According to BEEF-vdW, the (010) face of orthorhombic CoSe2 in Pnnm, No. 58 (8.6 Å thick) has a WF of 5.4 eV.

At the MS0 level, the (110) face of tetragonal Mo2RuV3 in P4/mmm, No. 123 (4.3 Å thick) (remark: doubtful: it includes the strain energy of another functional's geometry) shows a surface energy of 3.0 J/m2.

At the PBEsol+SOC level, Bi substituting for Mg (site 1 of 3) in monoclinic CdMg3S6Zn2 in Cm, No. 8 (substitution level 1/9) (remark: doubtful: the moment doesn't fit the electron count, so bands are partly filled on this k-mesh) shows a M_tot per cell of 0.900 μB, a maximum local spin moment of 0.270 μB and a maximum on-site orbital magnetic moment (absolute value) of 0.098 μB.

At the r2SCAN+rVV10 level, In substituting for Zn in monoclinic Pt7Sr3Zn2 in C2/m, No. 12 (substitution level 1/6) shows a substitution energy E_sub of 0.4 eV.